| crystal | method | remark | energy of Ag in the substitutional position above its ground-state configuration there [eV] | energy of the Ag–vacancy pair on the Cu lattice sites above the Ag ground-state configuration there [eV] |
|---|---|---|---|---|
| Ag diffusion in bulk Cu | r²SCAN | this method missed its lab check | 0.00 | 1.00 |